Simulation summary

- HoPtSn (No. 189): DFT (r2SCAN) temperature derivative of thermal pressure in the a direction at 300 K 4.0 MPa/K, temperature derivative of thermal pressure in the b direction at 300 K 4.0 MPa/K, thermal pressure slope ∂Pth/∂T along c at 300 K 3.9 MPa/K